## intermetallic SrNi2Al9 [P6/mmm]
DFT (r2SCAN) results
real part of the dielectric function at 633 nm: -0.92
imaginary part of the dielectric function at 633 nm: 43